First-principles data

[r2SCAN meta-GGA] Gd2YN3 (P-3m1): Gd 5d PDOS at E_F (states/eV/Gd atom) = 0.009, Gd 4f PDOS at E_F (states/eV/Gd atom) = 0.002, Y 4d PDOS at E_F (states/eV/Y atom) = 0.007, N 2p PDOS at E_F (states/eV/N atom) = 0.021
[r2SCAN meta-GGA] Zr2AlN (R-3m): product of resistivity and electron mean free path along the least favourable axis = 17.4 ×10⁻¹⁶ Ω m²